First-principles data

At the r2SCAN+U and HSE06 level, CaVF6 [No. 2] shows a strongest IR peak position of 577 cm-1, an I_IR of the strongest band of 847 km/mol, a ΣI_IR of 3415 km/mol and a highest polar longitudinal optical phonon frequency of 723 cm-1. At the r2SCAN+SOC level, valence-band holes in Cu2ScInO4 [No. 164] (remark: The undoped crystal's own electrons and holes change the coefficient by 10 μV/K or more up to 10¹⁹ per cm³ at 900 K, and the second set's often at heavier doping and lower temperature too. Those values hang on the gap, and on giving electrons and holes the same relaxation time. r2SCAN usually makes a gap too narrow. HSE06 gives these bands a gap of 2.10 eV) shows a highest power factor normalised by the relaxation time at 300 K of 46 ×10¹⁰ W/(m K² s), a highest power factor normalised by the relaxation time at 600 K of 68 ×10¹⁰ W/(m K² s) and a highest power factor normalised by the relaxation time at 900 K of 78 ×10¹⁰ W/(m K² s).